DFT results

tetragonal Sn₆Ge₂Te₃Se₅ [#139] | SG4 (remark: doubtful: the cell and its end members may not have kept one structure) | energy of mixing ΔE_mix (reference states: Sn₃GeTe₄ and Sn₃GeSe₄, both in space group P4/mmm) 11.35 meV/atom